DFT results

PdAu2Cu4Sn5 (space group P3m1)
functional: r2SCAN+SOC
density of states N(E) averaged over approximately E$_{F}$ ± 0.4 eV: 0.396 states/eV per atom